[DD-r²SCANH with spin-orbit coupling] ZnSrOS (space group P63mc): excess of the least direct gap over the band gap by DD-r2SCANH = 0.00 eV
[DD-r²SCANH with spin-orbit coupling] SrGe2B2O8 (space group Pnma): excess of the least direct gap over the band gap by DD-r2SCANH = 0.00 eV
[DD-r²SCANH with spin-orbit coupling] BiAgCs2Cl6 (space group P-3m1): excess of the least direct gap over the band gap by DD-r2SCANH = 0.11 eV
[DD-r²SCANH with spin-orbit coupling] Cs2HF2Br (space group C2/m): excess of the least direct gap over the band gap by DD-r2SCANH = 0.00 eV
[DD-r²SCANH with spin-orbit coupling] CdK2F4 (space group I4/mmm): excess of the least direct gap over the band gap by DD-r2SCANH = 1.26 eV
[DD-r²SCANH with spin-orbit coupling] MoAgCsS4 (space group I-4): excess of the least direct gap over the band gap by DD-r2SCANH = 0.17 eV
[DD-r²SCANH with spin-orbit coupling] ZnCd2Ge3O9 (space group P-3): excess of the least direct gap over the band gap by DD-r2SCANH = 0.15 eV
[DD-r²SCANH with spin-orbit coupling] NbInO4 (space group P2/c): excess of the least direct gap over the band gap by DD-r2SCANH = 0.13 eV
[DD-r²SCANH with spin-orbit coupling] CdZrB2O6 (space group R-3): excess of the least direct gap over the band gap by DD-r2SCANH = 0.26 eV
[DD-r²SCANH with spin-orbit coupling] AlYCaO4 (space group Cmcm): excess of the least direct gap over the band gap by DD-r2SCANH = 0.00 eV
[DD-r²SCANH with spin-orbit coupling] ThNI (space group P4/nmm): excess of the least direct gap over the band gap by DD-r2SCANH = 0.00 eV
[DD-r²SCANH with spin-orbit coupling] RbVTeO6 (space group Ima2): excess of the least direct gap over the band gap by DD-r2SCANH = 0.09 eV
[DD-r²SCANH with spin-orbit coupling] Hg2GeSe2S2 (space group P21): excess of the least direct gap over the band gap by DD-r2SCANH = 0.00 eV
[DD-r²SCANH with spin-orbit coupling] AgC4N3 (space group Ima2): excess of the least direct gap over the band gap by DD-r2SCANH = 0.05 eV
[DD-r²SCANH with spin-orbit coupling] CsBrClF (space group Cm): excess of the least direct gap over the band gap by DD-r2SCANH = 0.17 eV
[DD-r²SCANH with spin-orbit coupling] CeLiNS (space group P4/nmm): excess of the least direct gap over the band gap by DD-r2SCANH = 0.00 eV
[DD-r²SCANH with spin-orbit coupling] ScAg2LuO4 (space group P2/m): excess of the least direct gap over the band gap by DD-r2SCANH = 0.30 eV
[DD-r²SCANH with spin-orbit coupling] PdK2P2 (space group Cmcm): excess of the least direct gap over the band gap by DD-r2SCANH = 0.07 eV
[DD-r²SCANH with spin-orbit coupling] CuGaSnSe4 (space group I-4): excess of the least direct gap over the band gap by DD-r2SCANH = 0.00 eV
[DD-r²SCANH with spin-orbit coupling] ZnCd2Te3 (space group Imm2): excess of the least direct gap over the band gap by DD-r2SCANH = 0.00 eV
[DD-r²SCANH with spin-orbit coupling] Zn4P2Se (space group I-4m2): excess of the least direct gap over the band gap by DD-r2SCANH = 0.00 eV
[DD-r²SCANH with spin-orbit coupling] AgKTe (space group P63/mmc): excess of the least direct gap over the band gap by DD-r2SCANH = 0.00 eV
[DD-r²SCANH with spin-orbit coupling] ZnIn2Te4 (space group I-4): excess of the least direct gap over the band gap by DD-r2SCANH = 0.00 eV
[DD-r²SCANH with spin-orbit coupling] Ca2SrI6 (space group P-31m): excess of the least direct gap over the band gap by DD-r2SCANH = 0.31 eV